Simulation summary

crystal  space group  functional  remark  result
Ag₂Cr₃NbS₈  P1  DFT (r2SCAN)  -  avg. Bader vol. (Ag) 24.7 Å^3; avg. Bader vol. (Cr) 9.5 Å^3; avg. Bader vol. (Nb) 11.8 Å^3; avg. Bader vol. (S) 25.1 Å^3
La₅CO₄  Immm  DFT (r2SCAN)  -  Re(ε) at 633 nm -2.2; absorptive part ε_2 of the complex permittivity for 633 nm light 3.7
C₁₂H₈MnN₄S₂  C2/c  r2SCAN+rVV10  -  rate of change of the band gap with pressure -26.0 meV/GPa; calculated band-gap deformation potential dE_g/d ln V 0.31 eV; calculated slope of the minimum direct gap vs. ln(V/V_0) 0.23 eV; d ln M/d ln V 0.00; K 11.8 GPa
Bi₄MgO₉  P2/c  DFT (r2SCAN)  -  mean net atomic charge of Bi from Bader analysis 2.27 e; mean net atomic charge of Mg from Bader analysis 1.77 e; mean net atomic charge of O from Bader analysis -1.21 e
BaMg₃Zn₂  P6/mmm  DFT (r2SCAN)  -  Re(ε) at 633 nm -14; absorptive part ε_2 of the complex permittivity for 633 nm light 12
DyCdInCl₆  P-31c  hybrid DFT (HSE06)  4f levels left out  calculated smallest direct band-gap energy E_g,dir 3.77 eV
RbKMnS₃  P-1  r2SCAN+rVV10  -  V_zz(Rb) 3.06 ×10²¹ V/m²; EFG asymmetry parameter η at the Rb site 0.10; Rb quadrupolar coupling constant C_Q (absolute value) 9.89 MHz; frequency of the uppermost Rb NQR line 4.95 MHz; V_zz(K) 1.18 ×10²¹ V/m²; EFG asymmetry parameter η at the K site 0.98
GaSeI  Pca21  r2SCAN+rVV10  -  V_zz(Ga) -3.45 ×10²¹ V/m²; EFG asymmetry parameter η at the Ga site 0.13; Ga quadrupolar coupling constant C_Q (absolute value) 14.2 MHz; frequency of the uppermost Ga NQR line 7.14 MHz; V_zz(Se) -17.8 ×10²¹ V/m²; EFG asymmetry parameter η at the Se site 0.17
WNi₉Sn₂  P4/mmm  DFT (r2SCAN)  -  shortest Ni–Ni distance 2.50 angstrom; NN W–Ni separation 2.50 angstrom; NN Ni–Sn separation 2.59 angstrom
Sm(OH)₂Br  P2₁/m  r2SCAN+rVV10  4f levels left out  ΔE_hull 0.0 meV per atom; density 5.70 g/cm3
Mg₂Pd₃Pt  Cmmm  DFT (r2SCAN)  -  volume per atom 15.4 Å3/atom
Ba₃Ga₂Si₃  Cmcm  DFT (r2SCAN)  -  mean net atomic charge of Ba from Bader analysis 1.15 e; mean net atomic charge of Ga from Bader analysis -0.19 e; mean net atomic charge of Si from Bader analysis -1.03 e
MgRh₃  Imm2  DFT (r2SCAN)  -  density of states at the Fermi level 0.60 per eV per atom
BiCmO3  C2/m  DFT (r2SCAN)  -  6s-projected electron count per Bi site in the occupied bands 1.7; occupied Bi 6s band centre relative to the VBM -8.96 eV; 6p-projected electron count per Bi site in the occupied bands 1.4; occupied Bi 6p band centre relative to the VBM -4.20 eV; Cm 6d electron count per atom (filled states) 1.2; centroid of the occupied Cm 6d PDOS (VBM set to zero) -3.18 eV
V₃B₃C  Cmcm  DFT (r2SCAN)  -  V_zz(C) -1.39 ×10²¹ V/m²; EFG asymmetry parameter η at the C site 0.01
Zr₄Nb₂In₃C₃  C2/c  DFT (r2SCAN)  -  4d-projected electron count per Zr site in the occupied bands 2.9; E_F-referenced center of mass of the occupied Zr 4d partial DOS -2.68 eV; 4d-projected electron count per Nb site in the occupied bands 4.0; E_F-referenced center of mass of the occupied Nb 4d partial DOS -2.81 eV; 5s-projected electron count per In site in the occupied bands 1.2; E_F-referenced center of mass of the occupied In 5s partial DOS -5.54 eV